Calculated properties

rev-vdW-DF2//r2SCAN+rVV10 predicts that MoCl5 adsorbed on a full inhibitor layer of butanethiol (bound by BuSH + OH* → C4H9S* + H2O; 3.3 per nm²), less one molecule per cell, on a-HfO$_2$ slab with 6.7 surface OH per nm² (slab cell with a surface area of 1.19 nm²) (remark: not checked against measurements; includes a rearrangement of the surface; one patch of a glass that a learned potential made) has a molecular E$_{ads}$, negative for exothermic adsorption of -1.50 eV.

rev-vdW-DF2//r2SCAN+rVV10 gives the reaction [C2H5S]* + Ru(tmm)(CO)3 → [C2H5S]Ru(tmm)(CO)2* + CO (Ru(tmm)(CO)3 = tricarbonyl(trimethylenemethane)ruthenium) at a full inhibitor layer of diethyl disulfide (bound by Et2S2 → 2 C2H5S*; 2.8 per nm²), less one molecule per cell, on pristine (100) surface of TiN (slab cell with a surface area of 1.78 nm²) (remark: not checked against measurements; other bonds change too) a ΔE, separated reactants → adsorbed products of 0.36 eV and a ΔE$_{rxn}$ (separated reactants → separated products) of 0.37 eV.

transition-state theory on r2SCAN+rVV10 predicts that the reaction O-H* + MoCl5 → O-MoCl4* + HCl at a full inhibitor layer of phenol (bound by phenol + OH* → C6H5O* + H2O; 4.1 per nm²), less one molecule per cell, on amorphous SiO2 with 4.1 OH per nm² (1.45 nm² cell, gas at 10 Pa) (remark: not checked against measurements; one patch of a glass that a learned potential made; the slab has a lower form; with estimated vibrations) has a log10 of the forward prefactor in s⁻¹ at 400 °C, with the adsorbed state as the initial state of 12.2 and a log10 of the rate constant from the adsorbed state in s⁻¹ at 400 °C of -4.5.